HSE06 predicts that a pair made of substitutional Hf on the Al site and substitutional La on the Al site in sapphire (Al2O3) (charge 0, spin 1/2, about C3 symmetry, nucleus: O with 4 Al at 1.85 to 1.99 Å, 3.49 Å from the atom with the most spin, mean of 3 alike) has an isotropic hyperfine parameter a for ¹⁷O of -1.54 MHz, a uniaxial hyperfine constant b of the oxygen-17 nucleus (A∥ = a + 2b) of -0.35 MHz, a quadrupolar coupling constant χ of oxygen-17 of 2.27 MHz, a quadrupolar asymmetry parameter η_Q of 0.47, a Voronoi atomic spin population ρ of 0.005 electrons and a PAW-sphere p spin population of the atom of 0.001 electrons.
DD-PBE0 on HSE06 geometries predicts that a pair made of substitutional Sr on the Hf site and a missing O atom in monoclinic HfO2 in P21/c (charge -1, spin 1/2, on the O site with 3 Hf at a mean 2.08 Å, about C1 symmetry, nucleus: O with 3 Hf at 2.05 to 2.16 Å, 3.72 Å from the atom with the most spin) has an isotropic hyperfine parameter a for ¹⁷O of -9.91 MHz, a uniaxial hyperfine constant b of the oxygen-17 nucleus (A∥ = a + 2b) of -1.59 MHz, a quadrupolar coupling constant χ of oxygen-17 of 1.51 MHz and a Voronoi atomic spin population ρ of 0.041 electrons.
DD-PBE0 on HSE06 geometries predicts that a pair made of substitutional Y on the Zr site and substitutional Y on the Zr site in m-ZrO2 (charge -1, spin 1/2, about C1 symmetry, nucleus: O with 2 Zr at 2.00 to 2.10 Å and 1 Y at 2.18 Å, 2.86 Å from the atom with the most spin) (remark: this charge is never the stable one) has an isotropic hyperfine parameter a for ¹⁷O of -3.75 MHz, a uniaxial hyperfine constant b of the oxygen-17 nucleus (A∥ = a + 2b) of -4.15 MHz, a quadrupolar coupling constant χ of oxygen-17 of 1.24 MHz and a Voronoi atomic spin population ρ of 0.023 electrons.
DD-PBE0 on HSE06 geometries predicts that a pair made of substitutional La on the Zr site and substitutional W on the Hf site in ordered Hf0.5Zr0.5O2 in Pc (polar orthorhombic phase, Hf and Zr in alternate (001) planes, charge -3, spin 1, about C1 symmetry, nucleus: O with 2 Zr at 2.00 to 2.10 Å and 1 W at 2.07 Å, 2.07 Å from the atom with the most spin) has an isotropic hyperfine parameter a for ¹⁷O of -3.73 MHz, a uniaxial hyperfine constant b of the oxygen-17 nucleus (A∥ = a + 2b) of 2.69 MHz and a Voronoi atomic spin population ρ of 0.074 electrons.
DD-PBE0 on HSE06 geometries predicts that a pair made of substitutional Cu on the Zn site and substitutional S on the O site in ZnO (charge +1, spin 1, about Cs symmetry, nucleus: O with 1 Cu at 1.88 Å and 3 Zn at 1.98 to 2.02 Å, 1.88 Å from the atom with the most spin, mean of 2 alike) has an isotropic hyperfine parameter a for ¹⁷O of -13.9 MHz, a uniaxial hyperfine constant b of the oxygen-17 nucleus (A∥ = a + 2b) of -9.40 MHz, a quadrupolar coupling constant χ of oxygen-17 of -1.75 MHz and a Voronoi atomic spin population ρ of 0.153 electrons.
PBEsol on HSE06 geometries predicts that a pair made of substitutional Mg on the Ti site and substitutional Mg on the Ti site in rutile TiO2 in P42/mnm (charge -1, spin 1/2, about C1 symmetry, nucleus: O with 1 O at 1.32 Å, 1 Mg at 2.07 Å and 1 Ti at 2.16 Å, with the most spin) (remark: this charge is never the stable one) has an isotropic hyperfine parameter a for ¹⁷O of -19.6 MHz, a uniaxial hyperfine constant b of the oxygen-17 nucleus (A∥ = a + 2b) of -70.0 MHz and a Voronoi atomic spin population ρ of 0.415 electrons.
HSE06 predicts that a missing O atom in InGaZnO4 in P2/m (Ga and Zn ordered in rows, charge +1, spin 1/2, on the O site with 3 In and 1 Zn at a mean 2.12 Å, about Cs symmetry, nucleus: O with 1 Ga at 1.99 Å and 3 In at 2.18 to 2.23 Å, 2.18 Å from the atom with the most spin, mean of 2 alike) (remark: this charge is never the stable one) has an isotropic hyperfine parameter a for ¹⁷O of -67.0 MHz, a uniaxial hyperfine constant b of the oxygen-17 nucleus (A∥ = a + 2b) of -8.55 MHz, a quadrupolar coupling constant χ of oxygen-17 of -1.64 MHz, a quadrupolar asymmetry parameter η_Q of 0.52, a Voronoi atomic spin population ρ of 0.058 electrons and an integrated s spin density inside the atomic PAW sphere of 0.007 electrons.
DD-PBE0 on HSE06 geometries predicts that a pair made of substitutional Hf on the Si site and substitutional S on the O site in low quartz (SiO2) (charge -1, spin 1/2, about C1 symmetry, nucleus: O with 2 Si at 1.60 to 1.64 Å, 3.46 Å from the atom with the most spin) (remark: this charge is never the stable one) has an isotropic hyperfine parameter a for ¹⁷O of -89.3 MHz, a uniaxial hyperfine constant b of the oxygen-17 nucleus (A∥ = a + 2b) of -4.01 MHz, a quadrupolar coupling constant χ of oxygen-17 of -5.33 MHz and a Voronoi atomic spin population ρ of 0.068 electrons.
PBEsol on HSE06 geometries gives a pair made of substitutional F on the O site and substitutional F on the O site in HfSiO4 in I41/amd (charge +1, spin 1/2, about C2 symmetry, nucleus: O with 1 Si at 1.63 Å and 2 Hf at 2.13 to 2.24 Å, 3.41 Å from the atom with the most spin, mean of 2 alike) (remark: this charge is never the stable one) an isotropic hyperfine parameter a for ¹⁷O of -12.9 MHz, a uniaxial hyperfine constant b of the oxygen-17 nucleus (A∥ = a + 2b) of -2.26 MHz, a quadrupolar coupling constant χ of oxygen-17 of -2.31 MHz and a Voronoi atomic spin population ρ of 0.032 electrons.
PBEsol on HSE06 geometries gives a pair made of substitutional F on the O site and substitutional Zr on the Y site in cubic Y2O3 (charge -1, spin 1/2, on the Y site with 6 O at a mean 2.28 Å, about C1 symmetry, nucleus: O with 4 Y at 2.22 to 2.30 Å, 4.07 Å from the atom with the most spin) an isotropic hyperfine parameter a for ¹⁷O of -14.6 MHz, a uniaxial hyperfine constant b of the oxygen-17 nucleus (A∥ = a + 2b) of -3.24 MHz, a quadrupolar coupling constant χ of oxygen-17 of 0.91 MHz and a Voronoi atomic spin population ρ of 0.064 electrons.
r2SCAN on HSE06 geometries predicts that a pair made of substitutional Ge on the La site and the O self-interstitial in A-La2O3 (charge 0, spin 1/2, about C1 symmetry, nucleus: O with 1 O at 2.19 Å and 5 La at 2.49 to 2.88 Å, with the most spin) (remark: this charge is never the stable one; in a test radical the isotropic part was over 25% off the all-electron value) has an isotropic hyperfine parameter a for ¹⁷O of -110 MHz and a uniaxial hyperfine constant b of the oxygen-17 nucleus (A∥ = a + 2b) of -82.2 MHz.
r2SCAN on HSE06 geometries predicts that a pair made of substitutional Sc on the Mg site and substitutional Ti on the Mg site in MgO (charge +1, spin 1, about C2v symmetry, nucleus: O with 6 Mg at 2.08 to 2.11 Å, 4.7 Å from the atom with the most spin, mean of 2 alike) (remark: in a test radical the isotropic part was over 25% off the all-electron value) has an isotropic hyperfine parameter a for ¹⁷O of -0.57 MHz and a uniaxial hyperfine constant b of the oxygen-17 nucleus (A∥ = a + 2b) of -0.15 MHz.